Computed values

When B2 NiGa [Pm-3m] is calculated with revTPSS, the net spin moment is 0.00 μB/atom.
We ran DFT (r2SCAN) on Cs3VO3(O2) [P212121] and found that its net spin moment is 0.00 μB/atom.
We ran DFT (r2SCAN) on AcAl3 [Cmcm, no. 63] and found that its net spin moment is 0.00 μB/atom.
When Ba2Pt2In [C2/c, no. 15] is calculated with DFT (r2SCAN), the net spin moment is 0.00 μB/atom.
We ran DFT (r2SCAN) on BiW2O7 [P2/c, no. 13] and found that its net spin moment is 0.00 μB/atom.
When K3Ba2La3Pt4Zn4C12 [P-3m1] is calculated with r2SCAN+rVV10, the net spin moment is 0.00 μB/atom.
We ran DFT (r2SCAN) on MgBe2S3 [Cc] and found that its net spin moment is 0.00 μB/atom.
When La3Pd4Se [P4/mmm, no. 123] is calculated with DFT (r2SCAN), the net spin moment is 0.00 μB/atom.
We ran DFT (r2SCAN) on RaRhAl4 [Pmma, no. 51] and found that its net spin moment is 0.00 μB/atom.
When B-Gd2O3 is calculated with r2SCAN+rVV10 (remark: the magnetic order is undecided), the net spin moment is 0.00 μB/atom.
We ran r2SCAN+U on BaMoO3 [P4/mmm, no. 123] and found that its net spin moment is 0.00 μB/atom.
When K3SbO [P-1, no. 2] is calculated with r2SCAN+rVV10, the net spin moment is 0.00 μB/atom.
We ran DFT (r2SCAN) on Cs4SnTe2Se2 [Pnma] and found that its net spin moment is 0.00 μB/atom.
When LiCuO2 [P21/c, no. 14] is calculated with DFT (r2SCAN), the net spin moment is 0.00 μB/atom.
We ran DFT (r2SCAN) on Ta2ZnN [P-3m1, no. 164] and found that its net spin moment is 0.00 μB/atom.
When KNa11Rh6F36 [P3, no. 143] is calculated with DFT (r2SCAN) (remark: the magnetic order is undecided), the net spin moment is 0.00 μB/atom.
We ran OFR2 on Hf9N4S8 [P-3m1, no. 164] and found that its net spin moment is 0.00 μB/atom.
When Mg5SeS4 [R3m, no. 160] is calculated with HSE06+D3, the net spin moment is 0.00 μB/atom.
When HfTa2AlB4 [P63/mmc, no. 194] is calculated with DFT (r2SCAN), the net spin moment is 0.00 μB/atom.
When chalcopyrite InGaP2 [I-42d, no. 122] is calculated with HSE06+D3, the net spin moment is 0.00 μB/atom.
We ran r2SCAN+rVV10 on Hg2Al4GeSiAs8 [Pm, no. 6] and found that its net spin moment is 0.00 μB/atom.
We ran HSEsol on MgZnBeTe3 [Cc, no. 9] and found that its net spin moment is 0.00 μB/atom.
When GaSBr [R3m, no. 160] is calculated with HSE06+D3, the net spin moment is 0.00 μB/atom.
We ran DFT (r2SCAN) on Ti7Al4Bi2 [P21/m, no. 11] (remark: the magnetic order is undecided) and found that its net spin moment is 0.00 μB/atom.
When Ag15Hg(AsO4)(SO4)3Te4 [R3, no. 146] is calculated with DFT (r2SCAN), the net spin moment is 0.00 μB/atom.
When MoTeSe [P321] is calculated with rev-vdW-DF2, the net spin moment is 0.00 μB/atom.
When RuW2Se4 [P-1] is calculated with r2SCAN+rVV10, the net spin moment is 0.00 μB/atom.
We ran hybrid DFT (HSE06) on Be3SeS2 [Pmn21, no. 31] and found that its net spin moment is 0.00 μB/atom.
When Fe5Sn3 [P63/mcm, no. 193] is calculated with DFT (r2SCAN), the net spin moment is 1.06 μB/atom.
We ran r2SCAN+rVV10 on KZn4Ga [P-6m2] and found that its net spin moment is 0.00 μB/atom.
We ran DFT (r2SCAN) on Ag2Al6AsP3S4 [Pmc21] and found that its net spin moment is 0.00 μB/atom.
We ran DFT (r2SCAN) on CoGa5(BO3)6 [P-1, no. 2] and found that its net spin moment is 0.00 μB/atom.